Compound & Symmetry & Method & Result \\
\hline
MnAlSi$_2$ (manganese aluminum silicide) & P2$_1$/c & r²SCAN & density 4.21 g/cm³; energy above competing phases 44 meV/atom; cohesive energy 4.23 eV/atom \\
CoAl2 & P4/mmm & r²SCAN & density 4.27 g/cm³; cohesive energy 4.33 eV/atom; states at Fermi level 0.446 per eV per atom \\